Calculated properties

When Cs2F10K2V3 in C2/m is calculated with r2SCAN+U, the formation energy per atom is -3.01 eV/atom.

We ran r2SCAN on FeNaS2 in Cm and found that its formation energy per atom is -0.87 eV/atom.

We ran r2SCAN+U+rVV10 on Cl13CsMo2W2 in C2 and found that its formation energy per atom is -1.30 eV/atom.

We ran PBE on LaBiSe3 in R3m and found that its formation energy per atom is -1.13 eV/atom.

When HKO4S in P2_1 is calculated with r2SCAN+rVV10, the formation energy per atom is -1.70 eV/atom. In the lab, HKO4S (Pbca) shows a formation enthalpy of -1160.6 kJ/mol, or -1.7184 eV/atom (298.15 K).

When FeO4Rb2Zn in I-4 is calculated with PBE, the formation energy per atom is -1.40 eV/atom.

When Li2NNa in Fm-3m is calculated with r2SCAN, the formation energy per atom is -0.04 eV/atom.

When BaO6Sb2 in P-31m is calculated with r2SCANh, the formation energy per atom is -2.08 eV/atom.

We ran r2SCAN+rVV10 on Bi25Cl27O24 in P1 (spin-paired calculation) and found that its formation energy per atom is -1.47 eV/atom.

When Ni2ZnAl in P4/mmm is calculated with r2SCAN, the formation energy per atom is -0.46 eV/atom.

We ran r2SCAN on CrNaS in P4/nmm and found that its formation energy per atom is -0.79 eV/atom.

When La2O2Sb in I4/mmm is calculated with HSE06, the formation energy per atom is -2.83 eV/atom.